Calculated properties

[DFT (r2SCAN)] PdNiCo6Si8 [R3]: calculated density = 7.009 g/cm3, average distance from each atom to its closest neighbor = 2.309 Å, unit-cell parameter a = 6.270 Å, c-axis length = 15.52 Å, average distance between Ni and its 13 nearest neighbours = 2.526 Å, average distance between Pd and its 13 nearest neighbours = 2.588 Å
[DFT-PBEsol] K4I3Cl [Im-3m]: calculated density = 3.364 g/cm3, average distance from each atom to its closest neighbor = 3.580 Å, unit-cell parameter a = 8.268 Å, average distance between I and its 8 nearest neighbours = 3.580 Å
[DFT-PBE] Fe2NiGaN [P4/mmm]: calculated density = 7.720 g/cm3, average distance from each atom to its closest neighbor = 2.051 Å, average distance between Fe and its 2 nearest neighbours = 1.890 Å, average distance between Ni and its 2 nearest neighbours = 1.913 Å
[DFT-PBE] K2WBr5Cl [I4mm]: calculated density = 4.020 g/cm3, average distance from each atom to its closest neighbor = 2.760 Å, unit-cell parameter a = 7.479 Å, c-axis length = 10.29 Å, average distance between each Cl atom and its closest neighbour = 2.372 Å, average distance between each Br atom and its closest neighbour = 2.543 Å
[DFT-PBEsol] Nb2LiNaO6 [R3]: calculated density = 4.352 g/cm3, average distance from each atom to its closest neighbor = 1.962 Å, unit-cell parameter a = 5.273 Å, c-axis length = 14.82 Å, average distance between Li and its 6 nearest neighbours = 2.239 Å, average distance between Na and its 6 nearest neighbours = 2.358 Å
[DFT-PBE] corundum-type Co2O3: calculated density = 6.358 g/cm3, average distance from each atom to its closest neighbor = 1.900 Å, unit-cell parameter a = 4.801 Å, c-axis length = 13.02 Å, average distance between Co and its 6 nearest neighbours = 1.918 Å; vs measured: Co2O3 (hexagonal): density = 5.18 g/cm³
[DFT (r2SCAN)] AgPb3 [Fm-3m]: calculated density = 10.88 g/cm3, average distance from each atom to its closest neighbor = 3.307 Å, unit-cell parameter a = 7.636 Å, average distance between Pb and its 8 nearest neighbours = 3.307 Å, average distance between Ag and its 8 nearest neighbours = 3.307 Å
[DFT (r2SCAN)] TaFeO4 [Cmcm]: calculated density = 6.407 g/cm3, average distance from each atom to its closest neighbor = 1.869 Å, unit-cell parameter a = 5.813 Å, b = 8.670 Å, c-axis length = 6.187 Å, average distance between Ta and its 4 nearest neighbours = 1.862 Å